- a-InGaZnO4 cooled at a rate of 270 × 10¹² K/s, O atom (bonded to 1 In, 1 Ga and 1 Zn; to 1 In, 1 Ga and 2 Zn without the defect; 3.36 Å from the defect) at interstitial H (charge -1; as a hydroxyl; nearest metals Ga at 2.5 Å, Zn at 2.6 Å, Zn at 2.7 Å, In at 2.7 Å and Zn at 2.8 Å): r²SCAN (remark: not checked against measurements; a learned potential made the glass; it may ionize in a larger cell; metals trap two of the electrons, and in HSE06 such forms are almost never as stable as charge +1; includes a lasting rearrangement of the glass; without the cell's charged background, about 0.2 eV higher per unit of positive charge; with the core hole its sign may differ) initial-state O 1s binding-energy shift (relative to its element's mean in the defect-free film) -0.26 eV, initial-state O 1s binding-energy shift (relative to the same atom without the defect) -0.82 eV